According to r²SCAN, HfIrGa5 (P4/mmm, No. 123) has an average volume per atom of 16.9 Å³ per atom.

At the PET-MAD-S 1.6+D3(BJ) (machine-learned potential) level, AsF3 (Pna21) (at 3 GPa) shows an average volume per atom of 13.4 Å³ per atom.